formula	space group	case	functional	remark	highest zone-center phonon frequency [cm-1]
Ca2BiSbO6	R-3, no. 148	-	MACE-MPA-0 (machine-learned potential)	without LO-TO splitting	656
MgAg2SnSe4	I-42m, no. 121	+1% biaxial strain in the (100) plane, other dimensions held	r²SCAN	without LO-TO splitting	272
InBiTa2O8	P-1, no. 2	-	PBEsol	without LO-TO splitting	856
rhombohedral BiAlO3	R3c, no. 161	-	PET-OMAD-S (machine-learned potential)	without LO-TO splitting	713
ZrGe	Cmcm, no. 63	-	HSE06	without LO-TO splitting	257
BiN2F5	Immm, no. 71	+1.2% shear strain between [010] and [100]	LDA	doubtful: it relaxed to a cell whose proportions differ from the given one's by over 8%; without LO-TO splitting	2304
MgPd3Ag2	P-3m1, no. 164	-	r²SCAN	without LO-TO splitting	244
K5ClI4	Immm, no. 71	-	PET-MAD-S 1.6 (machine-learned potential)	without LO-TO splitting	143
Al3BN4	P-43m	at 3 GPa	PBEsol	without LO-TO splitting	767
La2ZrTaGe2	Immm, no. 71	on the lattice of La2HfZrGe2	PET-OMat-S (machine-learned potential)	without LO-TO splitting	188
FeCu2Zn4	I4/mmm	-	PBEsol	without LO-TO splitting	287
Sc2Cd	P63/mmc, no. 194	-	SevenNet-l3i5 (machine-learned potential)	without LO-TO splitting	191